{"compound": "tetragonal TiThO4", "space_group": "I4_1/a", "method": "DD-r2SCANH with spin-orbit coupling", "theoretical energy gap [eV]": 6.09}